Calculated properties

Compound, System, Theory, Remark, Carbon-silicon distance in the activated complex (bond being broken) [Å], "Absolute value of the transition-state imaginary frequency, frozen slab [cm-1]", net Bader charge of the adsorbate at the transition state [e], "ZPE correction to Ea,fwd [eV]"
the reaction SiCH3* → CH3* + Si* on Si-terminated NbSi2(10-12) precovered with 9.8 C per nm², 1.53 nm² cell, rev-vdW-DF2, "the layer has a lower arrangement that the search missed; the surface itself rearranges; counts from the reactant's rearranged layer; the top may be too high, as its layer is in a higher form than the reactant's; the search may have missed a lower arrangement of the layer; may include a further rebuilding of the surface; the layer is metastable", 2.25, 279, 0.10, -0.06
the reaction SiHCH3* → CH3* + SiH* on Si-terminated HfSi(210) (axes b < c < a), -, rev-vdW-DF2, -, 2.94, 114, -0.70, -0.09